crystal & symmetry & system & theory & mean nearest-neighbour (NN) distance of germanium for a coordination number of 9 [Å] & mean nearest-neighbour (NN) distance of tin for a coordination number of 9 [Å] \\
\hline
ordered YSn$_{0.5}$Ge$_{0.5}$ & C2/m & superlattice with 2/2 periodicity & r2SCAN & 3.031 & 3.117 \\